Calculated properties

Calculations on Zn2LaGe2 (space group C2/m) with GGA-PBEsol yield a bulk modulus of 82 GPa.
Calculations on Sn2Sr3Li4N6 (space group C2/m) with SevenNet-0 (machine-learned potential) yield a highest zone-centre vibration of the computed cell of 637.3 cm⁻¹.
With r²SCAN, we obtain for InAlAg2SeS3 (space group P1) a formation energy of -0.73 eV/atom.
With r²SCAN, we obtain for In2TeS (space group Pmn21) (+2% uniaxial strain along [001], other dimensions held) (remark: without LO-TO splitting) a highest zone-center phonon frequency of 296 cm-1.
With r²SCAN, we obtain for Ga2FeTe4 (space group P-42m) (remark: not the ground state) a lowest optical phonon at the zone centre (negative if imaginary) of 56.53 cm⁻¹.
With r²SCAN, we obtain for Ga3NPSb (space group P3m1) (remark: without LO-TO splitting) a highest zone-center phonon frequency of 578 cm-1.
With GGA-PBEsol, we obtain for Ru4NiRh3P4 (space group P-43m) a formation energy of -0.57 eV/atom.
With HSE, we obtain for CaMgO2 (space group Pmmn) a theoretical smallest direct gap of 5.911 eV.
With r²SCAN, we obtain for ZnAg2I4 (space group P-42m) a density of 5.119 g/cm³, a mean distance to the nearest neighbour of 2.695 Å, a lattice constant a of 6.469 Å, a lattice constant c of 6.113 Å and a mean distance from the Zn site to its 4 nearest neighbours of 2.636 Å.
With GGA-PBEsol, we obtain for In3AuAs2Te2 (space group P-4m2) (+2.25% shear strain between [110] and [001]) a lowest optical phonon at the zone centre (negative if imaginary) of 19.35 cm⁻¹.
With r2SCAN+SOC, we obtain for InRh3 (space group Pm-3m) a volume of 15.1 Å³/atom.
With r²SCAN, we obtain for V2TiCN2 (space group P-3m1) a density of 5.829 g/cm³, a mean distance to the nearest neighbour of 2.068 Å, a lattice constant a of 2.946 Å, a lattice constant c of 7.192 Å and a mean distance from the V site to its 6 nearest neighbours of 2.078 Å.